DFT results

tetragonal Ir2Mo (#141), (0 0 1) facet, 11.5 Å thick; SCAN+rVV10; average DOS within approximately ±0.2 eV of the Fermi level: 0.759 states/eV per atom